DFT results

Q: What does RPBE give for H₂ adsorbed on the clean Ru(0001) surface (associative (non-dissociative) adsorption at 0.99 nm⁻²) (remark: partly dissociated, with a bond stretched by over 18%; at best metastable, as a reacted form is lower in r2SCAN+rVV10)?
A: The shortest H(adsorbate)-Ru(surface) bond length is 1.73 Å.